formula; symmetry; functional; result
Cs4UBr7; C2/m, #12; r²SCAN+U; "effective valence band density of states (300 K) 1.7e+21 per cm³; VB1–VB2 splitting in the spin channel of the VBM 0.00 eV; absolute energy difference between the majority- and minority-spin VBMs 1.71 eV"
Ba3SrIrO6; R-3c, #167; r2SCAN; "effective valence band density of states (300 K) 9.3e+19 per cm³; VB1–VB2 splitting in the spin channel of the VBM 0.02 eV; absolute energy difference between the majority- and minority-spin VBMs 0.16 eV"
KCu2MoCl8; P-1, #2; r²SCAN+U+rVV10; "effective valence band density of states (300 K) 3e+20 per cm³; VB1–VB2 splitting in the spin channel of the VBM 0.25 eV; absolute energy difference between the majority- and minority-spin VBMs 0.42 eV"
Sr10CuRu4O20; I4/m; r2SCAN; "effective valence band density of states (300 K) 7.4e+20 per cm³; VB1–VB2 splitting in the spin channel of the VBM 0.39 eV; absolute energy difference between the majority- and minority-spin VBMs 0.00 eV"
CoReF6; R-3, #148; r²SCAN+U; "effective valence band density of states (300 K) 1.9e+21 per cm³; VB1–VB2 splitting in the spin channel of the VBM 0.00 eV; absolute energy difference between the majority- and minority-spin VBMs 2.25 eV"
post-perovskite Fe2O3; Cmcm, #63; r²SCAN+U; "effective valence band density of states (300 K) 2.5e+19 per cm³; VB1–VB2 splitting in the spin channel of the VBM 0.66 eV; absolute energy difference between the majority- and minority-spin VBMs 0.30 eV"
NiMn15O32; R-3m, #166; r²SCAN+U; "effective valence band density of states (300 K) 1.5e+21 per cm³; VB1–VB2 splitting in the spin channel of the VBM 0.00 eV; absolute energy difference between the majority- and minority-spin VBMs 0.24 eV"
Na2NiPuO6; P21/c, #14; r²SCAN+U; "effective valence band density of states (300 K) 4.1e+19 per cm³; VB1–VB2 splitting in the spin channel of the VBM 0.00 eV; absolute energy difference between the majority- and minority-spin VBMs 0.39 eV"
C14H14F2N2NiO10S2; P-1, #2; r²SCAN+rVV10; "effective valence band density of states (300 K) 5.5e+20 per cm³; VB1–VB2 splitting in the spin channel of the VBM 0.21 eV; absolute energy difference between the majority- and minority-spin VBMs 0.06 eV"
Ac2NbVO6; R-3, #148; r²SCAN+U; "effective valence band density of states (300 K) 2.4e+20 per cm³; absolute energy difference between the majority- and minority-spin VBMs 0.59 eV"
V3O7; Pmmn, #59; r²SCAN+U+rVV10; "effective valence band density of states (300 K) 1.3e+21 per cm³; VB1–VB2 splitting in the spin channel of the VBM 0.00 eV; absolute energy difference between the majority- and minority-spin VBMs 1.67 eV"
Sb2(PO4)3; R-3; r2SCAN; "effective valence band density of states (300 K) 1.3e+21 per cm³; VB1–VB2 splitting in the spin channel of the VBM 0.01 eV; absolute energy difference between the majority- and minority-spin VBMs 2.55 eV"
Rb2YNpSe4; P2/m, #10; r²SCAN+rVV10; "effective valence band density of states (300 K) 5.3e+19 per cm³; VB1–VB2 splitting in the spin channel of the VBM 0.16 eV; absolute energy difference between the majority- and minority-spin VBMs 1.64 eV"
FeScIrO6; P-31c, #163; r²SCAN+U; "effective valence band density of states (300 K) 3.1e+20 per cm³; VB1–VB2 splitting in the spin channel of the VBM 0.00 eV; absolute energy difference between the majority- and minority-spin VBMs 0.59 eV"
Rb3YNp2S6; C2/m, #12; r²SCAN+rVV10; "effective valence band density of states (300 K) 5.3e+19 per cm³; VB1–VB2 splitting in the spin channel of the VBM 0.00 eV; absolute energy difference between the majority- and minority-spin VBMs 2.12 eV"
MnTi3O8; P63mc, #186; r²SCAN+U; "effective valence band density of states (300 K) 3.5e+20 per cm³; VB1–VB2 splitting in the spin channel of the VBM 0.00 eV; absolute energy difference between the majority- and minority-spin VBMs 0.14 eV"